Calculated properties

Sn<sub>2</sub>Pb<sub>3</sub>MgS<sub>6</sub> (P3m1, No. 156) by PET-OMAD-S (machine-learned potential) (remark: without LO-TO splitting) -> highest-frequency Γ mode without LO–TO splitting 289 1/cm